Simulation summary

| Crystal | Symmetry | Theory | Remark | Result |
|---|---|---|---|---|
| NaLiSe | P4/nmm | DFT (PBEsol) | - | shear modulus (Hill average) 20.58 GPa; Young's modulus (Hill average) 50.75 GPa; elastic constant C11 66.69 GPa; elastic constant C12 7.22 GPa; elastic constant C13 20.51 GPa |
| scandium indium gallium nitride Sc2In3Ga3N8 | P3m1 | PET-OMAD-S (machine-learned potential) | without LO-TO splitting | highest zone-center phonon 669 cm⁻¹ |